1. bare Ru(10-10) surface, ordered monolayer of the phosphonic acid C12H27O3P (R-PO(OH)2 → RPO3H* + ½ H2, R = dodecyl): rev-vdW-DF2 (remark: not checked against measurements; a small difference, which magnifies errors) differential reaction energy per molecule from 3.49 to 4.36 molecules/nm² (negative = favorable) -3.6 eV
2. bare Pt(111) surface, ordered monolayer of the sulfonic acid C12H26O3S (R-SO3H → RSO3* + ½ H2, R = dodecyl): optB88-vdW on rev-vdW-DF2 geometries (remark: not checked against measurements; a small difference, which magnifies errors; at one density or more, includes a rearrangement of the surface) differential reaction energy per molecule from 3.75 to 4.28 molecules/nm² (negative = favorable) -1.7 eV, differential reaction energy per molecule from 4.28 to 5.00 molecules/nm² (negative = favorable) -1.8 eV
3. bare tetragonal SrTiO3(001), TiO2-ended, ordered monolayer of the phosphonic acid C6H7O3P (R-PO(OH)2 → RPO3H* + H*, R = phenyl, H* on a surface anion): optB88-vdW on rev-vdW-DF2 geometries (remark: not checked against measurements; a small difference, which magnifies errors) differential reaction energy per molecule from 2.20 to 3.30 molecules/nm² (negative = favorable) -3.8 eV
4. pristine GaN(10-10), ordered monolayer of the carboxylic acid C12H22O2 (R-COOH → RCOO* + H*, R = undec-10-enyl, H* on a surface anion): rev-vdW-DF2 (remark: not checked against measurements; a small difference, which magnifies errors) differential reaction energy per molecule from 2.43 to 3.04 molecules/nm² (negative = favorable) -4.5 eV, differential reaction energy per molecule from 3.04 to 4.06 molecules/nm² (negative = favorable) -2.8 eV
5. bare Al(111) surface, ordered monolayer of the thiol C4H10S (R-SH → RS* + ½ H2, R = butyl): rev-vdW-DF2 (remark: not checked against measurements; a thicker slab binds a little more weakly; a small difference, which magnifies errors) differential reaction energy per molecule from 3.63 to 4.15 molecules/nm² (negative = favorable) -1.3 eV, differential reaction energy per molecule from 4.15 to 4.84 molecules/nm² (negative = favorable) -1.1 eV
6. bare Ni(111) surface, ordered monolayer of the thiol C6H6S (R-SH → RS* + ½ H2, R = phenyl): BEEF-vdW on rev-vdW-DF2 geometries (remark: not checked against measurements; a small difference, which magnifies errors; at one density or more, a ring has leant over, and binds through its carbons) differential reaction energy per molecule from 3.21 to 3.85 molecules/nm² (negative = favorable) -2.1 eV, differential reaction energy per molecule from 3.85 to 4.81 molecules/nm² (negative = favorable) -1.9 eV
7. bare α-Al2O3(1-102), ordered monolayer of the carboxylic acid C5H10O2 (R-COOH → RCOO* + H*, R = butyl, H* on a surface anion): rev-vdW-DF2 (remark: not checked against measurements; a small difference, which magnifies errors) differential reaction energy per molecule from 2.74 to 4.11 molecules/nm² (negative = favorable) -3.3 eV
8. bare Ta(110) surface, ordered monolayer of the carboxylic acid C7H6O2 (R-COOH → RCOO* + ½ H2, R = phenyl): BEEF-vdW on rev-vdW-DF2 geometries (remark: not checked against measurements; a small difference, which magnifies errors; at one density or more, a carboxylate has bent over, and binds through its carbon too) differential reaction energy per molecule from 3.72 to 4.35 molecules/nm² (negative = favorable) -2.3 eV, differential reaction energy per molecule from 4.35 to 5.21 molecules/nm² (negative = favorable) 0.8 eV
9. clean rutile TiO₂(110) slab, ordered monolayer of the thiol C11H22S (R-SH → RS* + H*, R = undec-10-enyl, H* on a surface anion): optB88-vdW on rev-vdW-DF2 geometries (remark: not checked against measurements; sensitive to the slab's thickness; a small difference, which magnifies errors; at one density or more, protons moved, so the layer isn't quite the equation's product) differential reaction energy per molecule from 2.61 to 3.49 molecules/nm² (negative = favorable) -1.8 eV
10. pristine RuAl(110), ordered monolayer of the carboxylic acid C11H5F17O2 (R-COOH → RCOO* + ½ H2, R = 1H,1H,2H,2H-perfluorodecyl): optB88-vdW on rev-vdW-DF2 geometries (remark: not checked against measurements; r2SCAN+rVV10's magnetism here may be an artefact; a small difference, which magnifies errors) differential reaction energy per molecule from 2.28 to 2.66 molecules/nm² (negative = favorable) -3.0 eV, differential reaction energy per molecule from 2.66 to 3.19 molecules/nm² (negative = favorable) -2.1 eV
11. bare β-Ga2O3(010), ordered monolayer of the phosphonic acid C12H27O3P (R-PO(OH)2 → RPO3H* + H*, R = dodecyl, H* on a surface anion): optB88-vdW on rev-vdW-DF2 geometries (remark: not checked against measurements; the uncoated surface has a lower, rebuilt form; a small difference, which magnifies errors; at one density or more, protons moved, so the layer isn't quite the equation's product; at one density or more, includes a rearrangement of the surface) differential reaction energy per molecule from 1.46 to 2.91 molecules/nm² (negative = favorable) -4.8 eV, differential reaction energy per molecule from 2.91 to 4.37 molecules/nm² (negative = favorable) -3.7 eV
12. H-terminated Ge(111) (one H per surface Ge atom), ordered monolayer of the alkyne C20H38 (Ge-H* + R-C≡CH → Ge-CH=CHR*, R = octadecyl): rev-vdW-DF2 (remark: not checked against measurements; a small difference, which magnifies errors) differential reaction energy per molecule from 3.61 to 4.81 molecules/nm² (negative = favorable) -3.7 eV
13. bare W(110) surface, ordered monolayer of the carboxylic acid C7H5F9O2 (R-COOH → RCOO* + ½ H2, R = 1H,1H,2H,2H-perfluorohexyl): optB88-vdW on rev-vdW-DF2 geometries (remark: not checked against measurements; a small difference, which magnifies errors; at one density or more, a carboxylate has bent over, and binds through its carbon too) differential reaction energy per molecule from 2.36 to 2.83 molecules/nm² (negative = favorable) -2.1 eV, differential reaction energy per molecule from 2.83 to 3.54 molecules/nm² (negative = favorable) -3.3 eV
14. clean rutile SnO₂(110) slab, ordered monolayer of the phosphonic acid C8H19O3P (R-PO(OH)2 → RPO3H* + H*, R = octyl, H* on a surface anion): rev-vdW-DF2 (remark: not checked against measurements; sensitive to the slab's thickness; a small difference, which magnifies errors; at one density or more, a proton has passed between the heads, so the equation gives their average form; at one density or more, protons moved, so the layer isn't quite the equation's product) differential reaction energy per molecule from 2.33 to 3.11 molecules/nm² (negative = favorable) -2.7 eV
15. bare Cu(100) surface, ordered monolayer of the sulfonic acid C10H5F17O3S (R-SO3H → RSO3* + ½ H2, R = 1H,1H,2H,2H-perfluorodecyl): BEEF-vdW on rev-vdW-DF2 geometries (remark: not checked against measurements; a small difference, which magnifies errors) differential reaction energy per molecule from 2.25 to 2.63 molecules/nm² (negative = favorable) -3.5 eV, differential reaction energy per molecule from 2.63 to 3.16 molecules/nm² (negative = favorable) -1.6 eV
16. OH-terminated 4H-SiC(0001), one OH per outermost Si atom, ordered monolayer of the aminosilane C15H35NOSi (O-H* + R-SiMe2(NMe2) → O-SiMe2R* + HNMe2, R = 11-hydroxyundecyl): rev-vdW-DF2 (remark: not checked against measurements; on the hexagonally stacked one of this polytype's two terraces; a small difference, which magnifies errors) differential reaction energy per molecule from 2.44 to 3.05 molecules/nm² (negative = favorable) -1.0 eV
17. bare wurtzite ZnO(10-10), ordered monolayer of the amine C12H27N (R-NH2 → RNH2*, R = dodecyl): optB88-vdW on rev-vdW-DF2 geometries (remark: not checked against measurements; a small difference, which magnifies errors) differential reaction energy per molecule from 2.98 to 3.98 molecules/nm² (negative = favorable) -2.3 eV, differential reaction energy per molecule from 3.98 to 4.47 molecules/nm² (negative = favorable) -2.1 eV
18. bare monoclinic ZrO2(001), ordered monolayer of the phosphonic acid C18H39O3P (R-PO(OH)2 → RPO3H* + H*, R = octadecyl, H* on a surface anion): optB88-vdW on rev-vdW-DF2 geometries (remark: not checked against measurements; the surface may rebuild to a lower form; a small difference, which magnifies errors; at one density or more, includes a rearrangement of the surface; at one density or more, protons moved, so the layer isn't quite the equation's product) differential reaction energy per molecule from 2.48 to 3.73 molecules/nm² (negative = favorable) -5.1 eV